rocksalt scandium monocarbide (No. 225), (001) surface plane, slab thickness = 18.5 Å | r2SCAN | mean distance to the nearest neighbour 2.318 Å | distance between the film's outermost nuclei 16.32 Å | shortest distance between two atoms 2.297 Å
HfSnS₄ (No. 74), (110) surface plane, slab thickness = 5.1 Å | PBEsol | mean distance to the nearest neighbour 2.399 Å | distance between the film's outermost nuclei 3.490 Å | shortest distance between two atoms 2.367 Å